Calculated properties

Calculations on CaCdF$_{4}$ (space group R$\bar{3}$m) (+2.25% biaxial strain in (10$\bar{1}$0), no Poisson relaxation) with LDA yield an E$_{strained}$ − E$_{unstrained}$ of 10.18 meV/atom and a ⟨σ$_{∥}$⟩ (tension positive) of 5.561 GPa.
With PET-MAD-S 1.6+D3(BJ) (machine-learned potential), we obtain for HfGeSi$_{2}$O$_{8}$ (space group Imm2) (under biaxial strain of -2% in the (001) plane) an E$_{strained}$ − E$_{unstrained}$ of 10.74 meV/atom and a ⟨σ$_{∥}$⟩ (tension positive) of -9.575 GPa.
Calculations on silicon dioxide (space group C222$_{1}$) (under biaxial strain of -1.5% in the (100) plane) with MACE-MPA-0 (machine-learned potential) yield an E$_{strained}$ − E$_{unstrained}$ of 2.197 meV/atom and a ⟨σ$_{∥}$⟩ (tension positive) of -1.510 GPa.
Calculations on Au7Cu (space group C2/m) (+1% biaxial strain in the (100) plane) with EAM (force field) yield an E$_{strained}$ − E$_{unstrained}$ of 1.320 meV/atom and a ⟨σ$_{∥}$⟩ (tension positive) of 1.310 GPa.
Calculations on cassiterite (stannic oxide) ([001]–[100] shear strain: +3.6%) with LDA yield an E$_{strained}$ − E$_{unstrained}$ of 4.513 meV/atom and a shear stress component of 3.369 GPa.
With MACE-MPA-0 (machine-learned potential), we obtain for ScIn$_{2}$AlO$_{6}$ (space group Cm) (uniaxially strained by +1% along [100], zero transverse strain) an E$_{strained}$ − E$_{unstrained}$ of 0.645 meV/atom and an applied uniaxial stress (σ > 0 for tension) of 1.573 GPa.
Calculations on Hf$_{4}$Zr$_{2}$NbN$_{7}$ (space group C2/m) (under uniaxial strain of -1.5% in the [001] direction) with MACE-MPA-0 (machine-learned potential) yield an E$_{strained}$ − E$_{unstrained}$ of 2.434 meV/atom and an applied uniaxial stress (σ > 0 for tension) of -4.439 GPa.
With PBE, we obtain for KNbH3 (space group Pm-3m) (-1% biaxial strain in the (111) plane) an E$_{strained}$ − E$_{unstrained}$ of 1.207 meV/atom and a ⟨σ$_{∥}$⟩ (tension positive) of -1.393 GPa.